Computed values

Q: What does r2SCAN+U give for ErIG (Er₃Fe₅O₁₂)?
A: The formation energy is -2.61 eV/atom.

Q: What does r2SCAN+rVV10 give for C₁₅H₁₃N₃O₂ in Pc?
A: The formation energy is -0.01 eV/atom.

Task: estimate the r2SCAN result for Hf₆CrRu₅ in Immm.
Answer: formation energy -0.68 eV/atom

Q: What does r2SCAN+U give for Ce₃TaO₆Br₃ in P6₃/m?
A: The formation energy is -3.23 eV/atom.

Q: What does r2SCAN give for Na2Cu(OH)4 in Pna21?
A: The formation energy is -1.23 eV/atom.

Q: What does r2SCAN+U give for CoTaO₄ in P2/c?
A: The formation energy is -2.31 eV/atom.

Task: estimate the r2SCAN+rVV10 result for Sr2LaInN in P4/mmm.
Answer: formation energy -0.83 eV/atom

Q: What does r2SCAN give for Ta₂CoAl₃ in R3̄m?
A: The formation energy is -0.43 eV/atom.

Q: What does r2SCAN give for GdAuAs₂ in Pnma?
A: The formation energy is -0.82 eV/atom.

Task: estimate the r2SCAN result for KLiBeH4 in P21/m.
Answer: formation energy -0.36 eV/atom

Q: What does r2SCAN give for MgNb2Rh3Sb3 in Cc?
A: The formation energy is -0.71 eV/atom.

Task: estimate the r2SCAN result for Ca₃Rh₂Zn₃ in Pnma.
Answer: formation energy -0.46 eV/atom

Q: What does r2SCAN+rVV10 give for HoSCl in Pmmn?
A: The formation energy is -2.55 eV/atom.

Q: What does r2SCAN+rVV10 give for C₅H₅N₅O₂ in P1̄?
A: The formation energy is 0.04 eV/atom.

Task: estimate the r2SCAN+rVV10 result for Ra₂PoO in P4/nmm.
Answer: formation energy -2.24 eV/atom

Q: What does r2SCAN give for Ti₄CrBi₂ in I4/mcm?
A: The formation energy is -0.23 eV/atom.